Computed values

Cd₄ZnHgSe₅Te in Cm
functional: PET-MAD-S 1.6 (machine-learned potential)
shear modulus (VRH average): 15.52 GPa
E_VRH: 41.93 GPa
ω_max(Γ) of the simulation cell: 201.4 cm^-1
energy relative to the composition-weighted average of Cd₄Zn₂Se₅Te and Cd₄Hg₂Se₅Te in their Cm forms: 4.219 meV atom⁻¹
VRH Poisson's ratio: 0.350
polycrystalline longitudinal sound velocity: 3.371 km s⁻¹